When a Ga atom (neighbours O at 1.80, 1.81, 1.85 and 1.86 Å; nearest metal Zn at 2.97 Å; 2.17 Å from the defect) at interstitial H (charge +1; as a hydroxyl; nearest metals Ga at 2.2 Å, Zn at 2.3 Å, Zn at 2.3 Å, Zn at 2.7 Å and Zn at 2.8 Å) in amorphous multicomponent oxide with In, Ga and Zn cations in a mole ratio of 1:3:6 is calculated with r2SCAN ΔSCF (remark: not checked against measurements; a learned potential made the glass; includes a lasting rearrangement of the glass; without the cell's charged background, about 0.2 eV higher per unit of positive charge), the EB(Ga 2p) − ⟨EB(Ga 2p, defect-free film)⟩ is 0.06 eV. When the reaction Al-O + H2O → Al-OH + H-O of one molecule with one Al-O bond in LaAlO3 glass (at one 1.78 Å bond picked as typical, with the attacked Al bonded to 4 O, and the leaving O to 2 Al and 1 La at angles of 114° and 122° to the bond, at the transition state) is calculated with r2SCAN+rVV10 (remark: a learned potential made the glass), the imaginary wavenumber ν̃‡ with the spectator glass atoms fixed is 102 1/cm, the distance between the attacked Al and the leaving O is 2.82 Å, the Al···O separation of the attacked centre and the guest molecule's O is 1.86 Å, the separation between the incoming molecule's O and the transferred H is 0.99 Å and the leaving O–transferred H separation is 1.78 Å. We ran transition-state theory with Eckart tunneling on ωB97M-V//ωB97X-D3(BJ) on the homogeneous gas reaction in which MoOF4 and BCl3 swap ligands to yield MoOClF3 and BCl2F (remark: not checked against measurements) and found that its log10 k at 100 °C (high-pressure limit, k in cm³ molecule⁻¹ s⁻¹) is -16.3, its log10 k at 200 °C (high-pressure limit, k in cm³ molecule⁻¹ s⁻¹) is -15.9, its log10 k at 300 °C (high-pressure limit, k in cm³ molecule⁻¹ s⁻¹) is -15.6 and its log10 k at 400 °C (high-pressure limit, k in cm³ molecule⁻¹ s⁻¹) is -15.5. We ran HSE06 ΔSCF on r2SCAN geometries on a H–N defect pair (H_i–N_O) in hafnon (hafnium silicate) (charge +2, atom: O with 1 N at 1.51 Å, 1 Si at 1.75 Å and 2 Hf at 2.42 to 2.43 Å, 1.5 Å from the defect) (remark: such values missed their lab check) and found that its O 1s core-level shift relative to the perfect crystal is 3.49 eV. When an adsorbed Bi monomer at a type-B step (triangular microfacet) on Ti(0001) is calculated with transition-state theory on r2SCAN+rVV10 with PBEsol's prefactor (remark: this method missed its lab check on barriers; the prefactor is assumed, and may be tenfold off), the rate constant k(25 °C) per path for descent of the step by the exchange mechanism is 6.4e+08 s⁻¹, the rate constant k(100 °C) per path for descent of the step by the exchange mechanism is 2.8e+09 s⁻¹, the rate constant k(250 °C) per path for descent of the step by the exchange mechanism is 1.5e+10 s⁻¹ and the rate constant k(400 °C) per path for descent of the step by the exchange mechanism is 3.8e+10 s⁻¹. When one Cl2 molecule in organosilicate glass (SiCOH) with one methyl group to each Si (modelled as Si22C22O33H66) (at one cell's bottleneck, centred 1.09 Å from the nearest atom of the undisturbed glass, closest contact Cl to H 2.66 Å) is calculated with r2SCAN on r2SCAN+rVV10 geometries (remark: not checked against measurements; the glass is a bond-switching model; for the intact gas, which may also react with the glass; a lower path may be missing), the bottleneck energy of the easiest permeation path through the glass, relative to the permeant in vacuum is 1.43 eV and the diffusion energy barrier ΔE_diff (top of the easiest pathway through the glass, with the lowest-energy site as zero) is 1.41 eV. We ran DFT (r2SCAN) on an O atom (bonded to 2 In and 2 Zn; 3.66 Å from the defect) at an O vacancy holding two H (charge 0; as two H on metals; the missing O was bonded to 3 In; nearest metals In at 2.0 Å, In at 2.1 Å, In at 2.2 Å, In at 3.3 Å and Zn at 3.3 Å) in a-InZnO (In:Zn = 5:1) (remark: such values missed their lab check; a learned potential made the glass) and found that its ¹⁷O quadrupole coupling C_Q (eQV_zz/h) is 3.34 MHz and its electric field gradient asymmetry parameter is 0.50. We ran HSE06 ΔSCF on r2SCAN geometries on Bi on Ge's site next to P on Ge's site in diamond-cubic Ge (Fd-3m) (at the measured lattice, charge 0, atom: P with 3 Ge at 2.36 Å, part of the defect) (remark: such values missed their lab check, which had only other elements; one k-point can split like atoms by about 0.3 eV) and found that its P 2p BE shift referenced to the phosphorus-on-germanium defect with charge +1 is -1.38 eV. When Ni impurity at the fcc Cu Σ9 (114)[1-10] symmetric tilt GB (0.92 solute atoms per nm²) is calculated with RPBE (remark: the same calculation in r2SCAN missed its lab check; a lower structure may exist; the solute's site lies off the boundary plane), the strongest-binding-site segregation energy, relative to the most stable site in bulk Cu (negative if bound) is 0.00 eV. We ran hybrid DFT (HSE06) on a Si dangling bond (backed by one Ge, one O and one Si) with added O near the interface of HfO2/SiO2 on Si0.5Ge0.5(001) strained to Si (0.6 Å into the Si0.5Ge0.5 from interface 1, the upper (001) face of Si0.5Ge0.5 against SiO2) (remark: one site in one model; shallow levels aren't counted; a lower structure may be missing; the passivant also bonds to other atoms) and found that its charge state stable throughout the band gap of Si0.5Ge0.5 is -1 e. When a bilayer of ZrSSe (S-Zr-Se from the bottom) on ZrSSe (Se-Zr-S from the bottom) in AcB CaB stacking (sites lettered from the bottom, anions in capitals) is calculated with HSE06-D3(BJ) on r2SCAN+rVV10 geometries (remark: not checked against measurements), the potential step ΔV (upper minus lower vacuum) is 0.4 mV. We ran DD-RSH-CAM on Si on O's site in rhombohedral BaTiO3 (R3m) (remark: this charge state isn't settled) and found that its shortest Si–O separation, defect charge +6 is 1.66 Å, its silicon displacement from the lattice site in the +6 charge state is 1.95 Å, its shortest Si–O separation, defect charge +4 is 1.62 Å, its silicon displacement from the lattice site in the +4 charge state is 1.57 Å, its shortest Si–O separation, defect charge +2 is 1.69 Å and its silicon displacement from the lattice site in the +2 charge state is 1.13 Å. We ran RPBE ΔSCF on r2SCAN+rVV10 geometries on an N atom (in C6H18N3Si; bonded to 2 C and Si, and to Ta of the surface; one of 2 alike) of reacted SiH(NMe2)3 (split into C6H18N3Si (on Ta) and H (on Ta)) on bare Ta(110) (coverage 0.81 per nm²) (remark: its lab check passed, but had no case like this; other products may be lower) and found that its N 1s binding energy (referenced to the Fermi level, calibrated to one measured line) is 399.10 eV. When an extra Re atom in amorphous WSi2 (relaxed from the largest voids, mean over sites) is calculated with RPBE on r2SCAN geometries (remark: the same calculation in r2SCAN missed its lab check; a learned potential made the glass; other atoms move most in some hops; single hops understate the barrier to diffusion), the single-hop diffusion barrier, easiest hop is 1.54 eV and the saddle-point energy of the lowest-barrier hop relative to bulk Re is 1.03 eV. We ran HSE06 on r2SCAN geometries on an O atom (bonded to 3 Ga; 3.57 Å from the defect) at interstitial H (charge -1; as H on metal; nearest metals Ga at 1.7 Å, Zn at 1.8 Å, Ga at 2.8 Å, Ga at 3.0 Å and Ga at 3.1 Å) in amorphous multicomponent oxide with In, Ga and Zn cations in a mole ratio of 1:4:1 (remark: such values missed their lab check; a learned potential made the glass; usually not the lowest form at this charge) and found that its ¹⁷O quadrupole coupling C_Q (eQV_zz/h) is 5.84 MHz. When the product complex of the gas-phase protolysis Co(Me-amd)2 + HCOOH → Co(Me-amd)(HCOO) + HMe-amd (quartet; HMe-amd: N,N'-dimethylacetamidine, Me-amd: N,N'-dimethylacetamidinate) is calculated with ωB97M-V//ωB97X-D3(BJ) (remark: not checked against measurements), the H − H(separated reactants) at 298 K is -129.8 kJ/mol. When the etch step (*N)2(*NH)Si(SH) + HF(g) + H2O(g) → (*N)2SiF(SH) + *NH2 + H2O(g) (HF breaking the Si-N back bond (to *NH), with H2O as the proton's relay) on β-Si3N4(0001) surface with 6.0 NH2 groups and 6.0 NH groups per nm² (1.50 nm² cell) is calculated with rev-vdW-DF2//r2SCAN+rVV10 (remark: not checked against measurements; a proton is already shared or passed in the adsorbed state), the total adsorption energy of the two co-adsorbed reactants (negative for exothermic adsorption) is -1.34 eV. When vanadium substituting for Si complexed with Sc substituting for Si in 4H-silicon carbide (P6_3mc) (on the quasi-cubic site of Si and the quasi-cubic site of Si, net spin 0 μB at charge 0 and 1 μB at charge -1, in a metastable form at charge 0) is calculated with HISS (remark: such values missed their lab check), the FWHM at 0 K of the luminescence from electron capture by a centre of charge 0 is 0.45 eV and the emission FWHM at 0 K for hole capture in charge state -1 is 0.44 eV. When Nb substituting for Ru (Nb_Ru) in Al3Ru2 (I4/mmm) (rich limits set by the pure elements or spontaneous vacancies, ignoring other compounds) is calculated with DFT (r2SCAN) (remark: not checked against measurements), the heat of solution of bulk niobium at the Ru-rich limit is 1.80 eV and the heat of solution of bulk niobium at the Al-rich limit is -0.11 eV. We ran optB88-vdW on rev-vdW-DF2 geometries on an ordered monolayer of the alcohol C10H5F17O (R-OH → RO* + H*, R = 1H,1H,2H,2H-perfluorodecyl, H* on a surface anion) on bare rutile TiO2(110) (2.09 molecules per nm², 2 per cell) (remark: this kind of calculation missed its lab check; sensitive to the slab's thickness; such changes were mostly too negative) and found that its work function change upon coating (vacuum level shift, no band bending) is -0.73 eV. When an M-phase (P21/c) HfO2 (-111) film with 6 layers of metal ions and vacuum on both sides (bare, doped with 2 Sc for Hf and 1 O vacancy per 44 Å² cell, dopants in the second cation layer) is calculated with r2SCAN+rVV10 (remark: this method missed its lab check; includes a move of the O vacancy to the surface), the segregation energy relative to the film centre, negative if favourable is -0.387 eV per Sc. We ran hybrid DFT (HSE06) on a Sn–Ca defect pair (Sn_Ga–Ca_Ga) in β-gallium oxide (charge +1, spin 1/2, on the Ga site with 6 O at a mean 2.00 Å and the Ga site with 6 O at a mean 2.00 Å, about C1 symmetry) and found that its spin population summed over all Ca atoms is 0.00 electrons, its spin population summed over all Ga atoms is -0.02 electrons, its spin population summed over all O atoms is 1.02 electrons and its spin population summed over all Sn atoms is 0.00 electrons. We ran DFT (r2SCAN) on Zr at the Σ3 (111)[1-10] symmetric tilt grain boundary in fcc Rh (most stable site, one solute atom per 0.75 nm²) and found that its shortest Zr-Rh distance from the solute is 2.71 Å, its Bader charge of the Zr solute is 1.72 e and its atomic volume of the Zr solute (Voronoi) is 14.2 Å³. When Cu at the coincidence interface of Rh(111) with β-Si3N4(0001) (one solute atom per 1.56 nm², matched at 25:3 surface cells, rotated by 30°, Si3N4 strained by 2% and 2%) is calculated with DFT (r2SCAN) (remark: not checked against measurements; an idealized interface, with no sites tried inside the Si3N4; the host has moments that may be an artifact; the fracture surfaces are metastable; includes a transfer of charge that parted faces wouldn't have), the ΔE_seg^s, bulk Rh substitutional site → Si3N4 fracture surface (negative if segregation is favored) is 0.20 eV. When the band of the Si-Si stretch of Si bonded to C, two Cl and Si (mixed with the symmetric Si-Cl stretch of Cl bonded to Si; motion of the slab's own bonds; one mode per cell) at the reacting site after the step Si-H* + Si(nPr)Cl3 → Si-Si(nPr)Cl2* + HCl on H-passivated Si(100)-2×1 surface made up of H–Si–Si–H dimers (1.2 nm² cell) is calculated with r2SCAN+rVV10 (remark: not checked against measurements; the product may have lower forms), the infrared band strength per cell for out-of-plane polarisation is 0.4 km/mol. When C on O's site (2.1 Å into the amorphous Al2O3 from the electrode's outer plane; nearest its centre are C at 0.0 Å, Ta at 1.8 Å and Al at 1.9 Å) in a stack of amorphous Al2O3 between TaN(001) electrodes with 4.8 more O per nm² is calculated with PBEsol on r2SCAN geometries (remark: atoms' shifts narrowly missed their lab check; one small model of the interface; the stack has a lower, rebuilt form), the defect-induced initial-state Al 2p core-level shift for one atom 3.1 Å from the defect center is 0.01 eV, the defect-induced initial-state O 1s core-level shift for one atom 3.1 Å from the defect center is 0.16 eV, the defect-induced initial-state N 1s core-level shift for one atom 3.2 Å from the defect center is 0.03 eV and the defect-induced initial-state O 1s core-level shift for one atom 3.2 Å from the defect center is 0.09 eV. When F-43m BP with [C_P] = 2.7×10²¹ cm⁻³ (6.25% of P sites) (periodic array of neutral dopants, at the undoped r2SCAN lattice, no spin-orbit coupling) is calculated with TASK on r2SCAN geometries (remark: the same calculation in HSE06 missed its lab check), the m_opt (pristine host, rigid-band model, equal hole density) is 0.403 m_e and the unscreened plasma energy of the undoped host in the rigid-band approximation at the same hole concentration is 3.03 eV. When an ordered monolayer of the carboxylic acid C7H5F9O2 (R-COOH → RCOO* + H*, R = 1H,1H,2H,2H-perfluorohexyl, H* on a surface anion) on (001) face of bare monoclinic HfO2 is calculated with rev-vdW-DF2 (remark: not checked against measurements; the surface may rebuild to a lower form; a small difference, which magnifies errors; at one density or more, includes a rearrangement of the surface), the differential reaction energy per molecule from 1.90 to 2.53 molecules/nm² (negative = favorable) is -2.5 eV and the differential reaction energy per molecule from 2.53 to 3.79 molecules/nm² (negative = favorable) is -2.2 eV. We ran optB88-vdW//rev-vdW-DF2 on the reaction (CH3)3CNH2* → CH3C(CH2)(CH3)NH2* + H* on Ir(111) precovered with 3.1 acac per nm² (1.61 nm² cell, acac: acetylacetonate) (remark: the same calculation in rev-vdW-DF2 missed its lab check on clean surfaces' barriers; the layer has a lower arrangement that the search missed; the layer rearranges into a higher form than its reference, and a lower one may exist; the search may have missed a lower arrangement of the layer; the clean surface's cell may differ in width) and found that its difference in gas-referenced transition-state energy between the covered and clean surfaces (covered − clean) is 1.20 eV. When a Mg–Ge defect pair (Mg_C–Ge_C) in cubic diamond (carbon) (net spin 1 μB at charge -1 and 0 μB at charge -2) is calculated with r2SCAN + one-dimensional multiphonon theory with HSE06 coupling (remark: it has rearranged away from the named sites; the pair isn't bound at some charges; one charge would lose its carrier to a band; such values missed their lab check badly, and real capture can be far faster), the direct multiphonon-emission cross section for conduction-band electron capture at 300 K, q = -1 is 1.8e-20 cm². When Fe substituting for C (Fe_C) in tantalum hemicarbide (P-3m1) is calculated with DFT (r2SCAN) (remark: not checked against measurements), the heat of solution of iron (references: bulk Fe, diamond-phase carbon) is 7.10 eV. We ran transition-state theory on r2SCAN+rVV10 on the reaction WF5* → WF4* + F* (further dissociation; following WF6 → WF5* + F*; the grafted W is bonded to one O of the surface) on clean wurtzite ZnO(10-10) surface (1.34 nm² cell) (remark: not checked against measurements) and found that its common logarithm of the rate constant in s⁻¹ for going from an intermediate over the barrier at 100 °C is 5.3, its common logarithm of the rate constant in s⁻¹ for going from an intermediate over the barrier at 200 °C is 7.1, its common logarithm of the rate constant in s⁻¹ for going from an intermediate over the barrier at 300 °C is 8.2 and its common logarithm of the rate constant in s⁻¹ for going from an intermediate over the barrier at 400 °C is 9.0.